When the (110) surface of Nb3Cu (P4/nmm, #129) is calculated with r²SCAN, the surface energy σ is 2.16 J m-2. We ran r²SCAN on the (112) surface of barium tetrafluoridobromate(III) (I-4, #82) and found that its surface energy σ is 0.26 J m-2. We ran GGA-PBEsol on KBa3Ir2Ta2O12 (Pn-3m, #224) and found that its E_form is -2.37 eV per atom. When cuprous nitrate (R-3c, #167) is calculated with r²SCAN, the K_0 is 78 GPa. We ran r²SCAN+rVV10 on In4SiTe4 (Pa-3) and found that its net spin moment is 0.00 μB per atom. We ran r²SCAN on Ho6ScSe8 (Fm-3m, #225) and found that its V/N is 24.3 A^3/atom. We ran r²SCAN on TbY3Al8 (R3m, #160) and found that its ρ is 4.40 g/cm3, its E_compound − E_competing phases is 1 meV per atom and its N(E_F) is 0.60 per eV per atom. When CsScO2 (R-3m, #166) is calculated with r²SCAN, the net spin moment is 0.00 μB per atom. When YPd5Cd2 (I4/mmm, #139) (face: (0 0 1)) is calculated with RPBE (remark: on (001)), the zero-charge potential calculated with the RPBE functional is -0.90 V and the double-layer capacitance (RPBE) is 20.1 μF/cm². When the (112) surface of alpha-cristobalite silicon(IV) oxide (P41212, #92) is calculated with r²SCAN, the surface energy σ is 1.71 J m-2. Experimentally, SiO2 (amorphous) has a mean surface energy of 0.27 J/m² (surface enthalpy). We ran r²SCAN+rVV10 on HfTi2O6 (C2/m) and found that its ρ is 5.58 g/cm3, its E_compound − E_competing phases is 61 meV per atom and its cohesive energy E_c is 7.22 eV per atom. When ScNiSi2 (Cmcm, #63) is calculated with r²SCAN, the E_form is -0.67 eV per atom. When Li7Au2 (P-3m1, #164) is calculated with r²SCAN, the net spin moment is 0.00 μB per atom. We ran r²SCAN on the (01-12) surface of CsSc2SnTe2 (P-3m1) and found that its surface energy σ is 0.33 J m-2. When the (20-21) surface of YHf2 (P6/mmm, #191) is calculated with r²SCAN, the work function φ is 3.04 eV. When Sc24GeTe11S24 (Pmmm, #47) is calculated with HSEsol, the net spin moment is 0.00 μB per atom.